Computed values

According to derived from the RPA on formation and cohesion (on PBEsol's orbitals), La₃Nb₂N₆ (I4/mmm, No. 139) has a RPA-calculated energy of formation per atom of nitrogen of -2.43 eV. At the derived from the RPA on formation and cohesion (on PBEsol's orbitals) level, Cs2CrTiN4 (F-43m) shows a RPA-calculated energy of formation per atom of nitrogen of -1.28 eV. At the derived from the RPA on formation and cohesion (on PBEsol's orbitals) level, Be₂PN₃ (C222₁, No. 20) shows a RPA-calculated energy of formation per atom of nitrogen of -2.13 eV.